DFT results

compound & case & method & remark & log10 of the uptake rate ratio of Ru(0001) to HfO2 at 250 °C \\
\hline
bare Ru(0001) versus amorphous HfO2 with 6.7 OH per nm² & initial uptake of MoO2Cl2 after the inhibitor (dimethylamino)trimethylsilane (100 Pa; a layer with a one-molecule gap in each cell wherever it stays), precursor at 10 Pa & transition-state theory on optB88-vdW//r2SCAN+rVV10 (no better than guessing on published processes) & r2SCAN+rVV10 missed its lab check on sticking probabilities; first steps on ideal surfaces, not a film's selectivity; one patch of a glass that a learned potential made; this approach missed its lab check on selectivity; uptake on Ru(0001) may be too high & 0.0 \\